{"formula": "Al6ScInN8", "sg": "R-3m", "case": "-1% biaxial strain in the (0001) plane", "xc": "DFT (PBE)", "lattice strain perpendicular to the (0001) planes [%]": 0.257}
{"formula": "Pb2ZrNbO6", "sg": "P4/mmm", "case": "+1% biaxial strain in the (001) plane", "xc": "DFT (PBEsol)", "D(E) averaged from about 0.2 eV below to about 0.2 eV above E_F [states/eV per atom]": 0.446, "E_strain [meV/atom]": 2.969, "⟨σ_∥⟩ (tension positive) [GPa]": 3.478}
{"formula": "In₂CeAs₂", "sg": "#164", "case": "constrained to the Li₂CeAs₂ lattice", "xc": "DFT (PBE)", "mean NN distance [Å]": 2.774, "average distance from the In site to its 7 nearest neighbors [Å]": 2.930}
{"formula": "LaAu", "sg": "#63", "case": "-1% equibiaxial strain in (001)", "xc": "r2SCAN meta-GGA", "lowest ω_opt(Γ) (< 0 if imaginary) [cm⁻¹]": 61.69}